When MoO2Cl2 adsorbed on a full inhibitor layer of aniline (bound by aniline → C6H6N* + ½ H2; 1.9 per nm²), less one molecule per cell, on Ru(0001) (clean surface) (lateral cell area 1.57 nm², under 10 Pa of gas) is calculated with transition-state theory on rev-vdW-DF2//r2SCAN+rVV10 (remark: not checked against measurements; with estimated vibrations), the log10 θ$_{mol}$,eq (fractional, non-reactive) at 400 °C is 0.0.

When an As$_\text{Si}$-As$_\text{Si}$ pair in diamond cubic Si (lowest-energy structure taken separately for each charge) is calculated with DD-r2SCAN (remark: the pair may not be bound), the trace of the relaxation volume tensor for q = +2, E$_F$ at the VBM is 5.6 Å3, the trace of the relaxation volume tensor for q = +2, E$_F$ at the CBM is 0.1 Å3, the sensitivity of the defect formation energy to biaxial tensile strain in the (001) plane, charge state +2, electron chemical potential at the VBM is -43 meV/% and the dE^f/dε under [110] uniaxial tension, charge state +2, E$_F$ = E$_V$ is -20 meV/%.

We ran DFT-PBEsol on Y-doped tetragonal (P42/nmc) Hf$_{0.5}$Zr$_{0.5}$O$_2$ with Y on 18.8% of cation sites and compensating vacancies on 4.69% of O sites (cell and ions relaxed to zero stress, single Hf$_{13}$Zr$_{13}$Y$_6$O$_{61}$ SQS cell) (remark: the same calculation in r2SCAN+rVV10 missed its lab check; the polar phase is strongly distorted; a more distorted form of the stress-free polar phase is lower; the tetragonal cell is distorted, and is tetragonal only on average; nearer to cubic than to tetragonal) and found that its ΔE vs. Pca2_1 is -70.4 meV per formula unit.

We ran HSE06 (relaxed in HSE06) on interstitial H in non-crystalline Ga-Zn oxide of metal ratio Ga:Zn = 5:1 (sample #6, 174 atoms) (remark: a learned potential made the glass; the activation energy is too high, to judge by measurements) and found that its long-range diffusion barrier relative to the most stable site, q = +1 is 1.94 eV.

We ran HSE06 on r2SCAN+rVV10 geometries on Pca21-phase Hf$_{0.5}$Zr$_{0.5}$O$_2$ doped with 3.12% La and 3.12% Al (cation-site basis) and containing 1.56% compensating O vacancies (O-site basis) (unstressed, one Hf$_{15}$Zr$_{15}$LaAlO$_{63}$ SQS, uniform polarization inversion, SA-type oxygen displacement across the cation planes, Pbcm structure on the path) (remark: not checked against measurements) and found that its ferroelectric switching energy barrier is 165.7 meV per formula unit.

When an O vacancy in amorphous In-Ga-Zn oxide (In:Ga:Zn = 1:1:4) (mean over O sites bonded to 1 In + 2 Zn) is calculated with DFT-r2SCAN (remark: a learned potential made the glass; not checked against measurements), the E − ⟨E⟩ over O sites at q = +2 is -0.13 eV.

When the product complex of the gas-phase ligand exchange ZrCl4 + Al(C2H5)3 → Zr(C2H5)Cl3 + Al(C2H5)2Cl (singlet) is calculated with PBE0-D3(BJ)//ωB97X-D3(BJ) (remark: not checked against measurements), the enthalpy relative to the separated reactants at 298 K is -91.0 kJ/mol.

We ran DFT-PBEsol on Ru at the Σ5 (310)[001] symmetric tilt grain boundary in fcc Cu (solute coverage of 1.24 nm⁻²) (remark: the same calculation in r2SCAN missed its lab check) and found that its lowest segregation energy E$_{seg}$,min with respect to the most stable solute site in bulk Cu (negative if bound) is -0.24 eV.